DFT results

formula  space group  system  measured  theory  theoretical VBM–CBM gap [eV]
KPZn  No. 194  -  -  G0W0 with spin-orbit coupling  1.98
La2O7Pb2  No. 227  -  -  r2SCAN  1.43
As2Cs2Pd  No. 63  -  -  HSE06  0.00
chromous chloride (CrCl2)  No. 58  -  -  HSE06  3.50
NaP2SbSe6  No. 146  -  -  G0W0 with spin-orbit coupling  2.12
KMo2SbO8  P-1  -  -  G0W0 with spin-orbit coupling  4.22
cesium chlorate (CsClO3)  No. 160  -  -  HSE06  6.98
Cs2RbAg3As2  R-3m  -  -  r2SCAN+rVV10  1.65
Hg2GeS4  I-4  start: r²SCAN  -  GW (G0W0 from r2SCAN)  2.13
ZnAl2As4  P21  -  -  DD-r2SCANH with spin-orbit coupling  1.85
NSTa  No. 59  -  -  HSE06  1.61
BeLiP  No. 186  -  -  GW (G0W0 from r2SCAN)  2.47
β-niobyl phosphate  No. 14  -  -  r2SCAN  3.09
Ag3TeI  R3  -  -  HSE06  1.60
CaNa4P2  No. 166  -  -  GW (G0W0 from r2SCAN)  2.06
Bi3LiPt2  No. 115  -  -  PBE  0.00
diiodine pentoxide (I2O5)  No. 14  -  -  evGW0  4.63
F6HN  No. 160  start: r²SCAN  -  GW (G0W0 from r2SCAN)  8.88
bromine chloride (BrCl)  No. 63  -  -  HSE06  2.95
TlSe-type TlInS2  I4/mcm  -  TlInS2 (C2/c): band gap 2.2 eV (indirect)  r2SCAN  1.24
thorium oxycarbonate (ThO(CO3))  No. 25  -  -  HSE06  5.55
HgSnTe4Tl2  No. 121  -  -  HSE06  0.46
BiLiS2  No. 227  -  -  HSE06  2.52
6R-lead(II) iodide  -  -  PbI2 (P-3m1): band gap 2.4 eV  HSE06  2.94
Pb2(SO4)F2  C2/c  -  -  HSE06  5.05
As2InK2Li  No. 64  -  -  HSE06  1.35
O5SiSrTi  No. 15  -  -  r2SCAN  3.34
zinc hydride (ZnH2)  No. 122  -  -  r2SCAN  3.85
B2O6SiZn  No. 148  -  -  HSE06  7.28
aluminium oxyiodide (AlOI)  No. 29  -  -  HSE06  2.80
CaAl2Si2-type BaMg2As2  P-3m1  -  -  HSE06  1.67
CdGe2O5  No. 2  -  -  r2SCAN  2.45